DFT results

Calculations on a film of BaSe3(001) (P-421m) on SrTe(100) (Fm-3m) with r²SCAN+rVV10 with HSE06 band edges yield a valence band offset Ev(BaSe3) − Ev(SrTe) of -1.16 eV and a conduction band offset Ec(BaSe3) − Ec(SrTe) of -1.50 eV.